Simulation summary

Within DFT-r2SCAN, CaSn2Se4F2 [P-3m1] is found to have a heat of formation of -1.6 eV atom⁻¹.
Mg2(CH2O2N)(BO3) [Ama2] was studied in DFT-r2SCAN, where its rigidity modulus equals 13 GPa and its Young's modulus of elasticity equals 36 GPa.
Within r²SCAN+rVV10, HfGe4Bi5 [Pca21] is found to have a volume of 28 Å³ per atom.
Within DFT-r2SCAN, WGaSi [Pbcm] is found to have a volume of 16 Å³ per atom.
Within DFT-r2SCAN, Ta2ReOs [Fm-3m] is found to have a volume of 16 Å³ per atom.
MnCuP [R-3m] was studied in DFT-r2SCAN, where its density equals 5.66 g/cm³ and its E_compound − E_competing phases equals 28 meV/atom.
VTe [P6_3/mmc] was studied in DFT-HSE06, where its computed electronic band gap equals 1.4 eV.
Gd2TaO5 [P-1] was studied in DFT-r2SCAN, where its density equals 8.74 g/cm³, its E_compound − E_competing phases equals 31 meV/atom and its cohesive energy equals 7.27 eV atom⁻¹.